Calculated properties

Q: What does PBEsol give for Cd₂Se₂SnTe in #156 (at 3 GPa)?
A: The average DOS within approximately ±0.2 eV of the Fermi level is 0.151 states/eV per atom.